Simulation summary

When a Zn atom (bonded to 4 O at 1.92 to 2.13 Å) in InGaZnO4 (amorphous) (pristine, quenched model 8) is calculated with LAK on r2SCAN geometries (remark: such values missed their lab check; a learned potential made the glass), the C_Q(⁶⁷Zn) is 30.9 MHz.

When a pair of neutral Sc and Ir atoms in vacuum (lowest-energy state found, with respect to the isolated atoms) is calculated with scalar-relativistic CCSD(T) (remark: not checked against measurements; lacks spin-orbit coupling, which matters here), the V(r = 1.6 Å) is 0.500 eV and the V(r = 1.8 Å) is -3.875 eV.